Simulation summary

rev-vdW-DF2 predicts that B2 PdAl [Pm-3m] has a D(E) averaged from about 0.4 eV below to about 0.4 eV above E_F of 0.341 states/eV per atom.

SCAN+rVV10 gives a mercury atom occupying a copper lattice site in a sheet of CuC₄N₂H₄Cl₂ (1 in 4) a theoretical maximum gap around the Fermi energy of 1.312 eV and a theoretical HOMO-LUMO energy gap ΔE_HL of 1.312 eV.

DFT (r2SCAN) predicts that a bromine atom occupying a selenium lattice site in InPd₅Se [P4/mmm, tetragonal] (1 in 4) has a D(E) averaged from about 0.4 eV below to about 0.4 eV above E_F of 0.424 states/eV per atom.

r2SCAN-L gives a neutral aluminum antisite on the nickel site in Al₄CuNi₂Co [R-3m, rhombohedral] (32-atom cell) a D(E) averaged from about 0.4 eV below to about 0.4 eV above E_F of 0.386 states/eV per atom.

PBEsol+DMFT predicts that NiBa₃O₄ [R-3c, rhombohedral] has a largest long-lived d-shell local moment in the paramagnetic state of 1.877 μ_B and a largest unscreened (instantaneous) d-shell local moment of 1.922 μ_B.

hybrid DFT (HSE06) predicts that molybdenum at a substitutional site in face-centered cubic Pt (1 in 27) (remark: doubtful) has an energy of substitution of -1.92 eV.

r2SCAN+rVV10 predicts that Cu substituting for Mn in MnBiVO5 [P1] (1 in 4) (remark: doubtful: it includes the strain energy of another functional's geometry) has an energy of substitution of 3.05 eV.

vdW-DF2 gives the In₅AuPd₆ (001) surface [Immm, orthorhombic] (20.5 Å film) a D(E) averaged from about 0.2 eV below to about 0.2 eV above E_F of 0.398 states/eV per atom.

HSEsol+SOC gives the CuGe (10-10) surface [P6₃/mmc, hexagonal] (13.1 Å film) (remark: doubtful: it includes the strain energy of another functional's geometry) a surface energy γ of 1.04 J/m².

hybrid DFT (HSE06) predicts that a palladium atom occupying a titanium lattice site in Au₄Ti [C2/m, monoclinic] (1 in 6) has a D(E) averaged from about 0.4 eV below to about 0.4 eV above E_F of 0.292 states/eV per atom.

MS-PBEl gives a neutral arsenic self-interstitial in ordered AlP₀.₂₅As₀.₇₅ [Pm, monoclinic] (32-atom cell) a total spin moment m_s of the cell of 1 μ_B and a max. atomic spin moment m_s of 0.187 μ_B.

DFT (PBEsol) gives Co₂Fe₇WVTi [Cm, monoclinic] a total magnetic moment per atom of 0.47 μB per atom.

PET-MAD-S 1.6+D3(BJ) (machine-learned potential) predicts that ScLaH₂I₄ [C2/m, monoclinic] has a G_Hill of 14.26 GPa, a Young's modulus (Voigt–Reuss–Hill average) of 35.98 GPa, a highest phonon frequency at q = 0 for the cell used in the calculation of 952.6 cm⁻¹, a mixing energy relative to LaHI₂ and ScHI₂ in the P63/mmc structure of 31.35 meV per atom and an isotropic Poisson ratio (VRH) of 0.262.

DFT (PBEsol) gives Se substituting for Te (6-fold site) in a sheet of As4S3Te3 (1 in 6) an energy of substitution of -0.45 eV.

r2SCAN+rVV10 gives a tantalum atom occupying an aluminum lattice site (site 2 of 3) in Al₆Fe [Cmcm, orthorhombic] (1 in 24) a D(E) averaged from about 0.4 eV below to about 0.4 eV above E_F of 0.333 states/eV per atom.

DFT (r2SCAN) predicts that the CrNb₄N₅ (001) surface [I4/m, tetragonal] (8.6 Å film) has a D(E) averaged from about 0.2 eV below to about 0.2 eV above E_F of 0.324 states/eV per atom, a near-E_F spin polarization of 3.91 % and a max. atomic spin moment m_s of 3.177 μ_B.

PBEsol+DMFT predicts that an oxygen atom occupying a carbon lattice site in In₂V₄CN [P-3m1, trigonal] (1 in 4) has a largest long-lived d-shell local moment in the paramagnetic state of 0.318 μ_B and a largest unscreened (instantaneous) d-shell local moment of 1.872 μ_B.

r2SCAN+SOC gives the (11-20) surface of Au3Zn [P-6m2] (8.7 Å film) (remark: doubtful) a D(E) averaged from about 0.2 eV below to about 0.2 eV above E_F of 0.232 states/eV per atom.

DFT (PBEsol) gives a (110) film of CuScY (about 12 Å thick (on the ordered crystal's own axes)) a D(E) averaged from about 0.2 eV below to about 0.2 eV above E_F of 1.432 states/eV per atom.

AK13 gives Mg3CdZn2Te6 [Cm] a theoretical maximum gap around the Fermi energy of 2.614 eV and a theoretical HOMO-LUMO energy gap ΔE_HL of 2.614 eV.

HISS predicts that TiCuAl [I4mm] has a D(E) averaged from about 0.4 eV below to about 0.4 eV above E_F of 0.451 states/eV per atom.

TM gives AlScGeSe [I-4m2, tetragonal] a heat of formation of -0.64 eV/atom.

DFT (PBEsol) gives the NiWSi (001) surface [Pnma, orthorhombic] (3.5 Å film) an electron work function of 4.33 eV.

DFT (PBEsol) gives the (010) surface of SrMg5In6 [Cmmm] (21.2 Å film) a surface energy γ of 0.75 J/m².

MS0 predicts that ordered Hf₀.₇₅Ti₀.₂₅Se₂ [P1, triclinic] has a hole effective mass (harmonic mean over directions) of 0.289 m_0.

r2SCAN+SOC gives Ta₃HfC₂As₂ [P3m1, trigonal] (remark: doubtful: it includes the strain energy of another functional's geometry) a heat of formation of -0.83 eV/atom.

optB86b-vdW gives the (001) surface of Au2Ag [I4/mmm] (18.4 Å film) an electron work function of 5.18 eV.

r2SCAN50 gives NiCs₂Cl₅ [I4mm, tetragonal] a theoretical band gap of 3.29 eV.

SevenNet-l3i5 (machine-learned potential) gives CuCr₂Ti₂Te₈ [Imm2, orthorhombic] a heat of formation of -0.44 eV/atom.

optB88-vdW predicts that a phosphorus atom occupying a gallium lattice site in hexagonal GaInO₃ [P6₃/mmc, hexagonal] (1 in 6) (remark: doubtful: it includes the strain energy of another functional's geometry) has an energy of substitution of 2.82 eV.

DFT (r2SCAN) predicts that a neutral Ge vacancy in Sc3Ag4Ge2 [P31m] (27-atom cell) has a mean outward displacement of first-shell atoms from the defect site of -0.044 angstrom and a largest host-atom relaxation distance of 0.289 angstrom.

vdW-DF2 gives the perovskite CrInO₃ (100) surface (10.7 Å film) (remark: not the ground state; doubtful: it includes the strain energy of another functional's geometry) a surface energy γ of 1.38 J/m².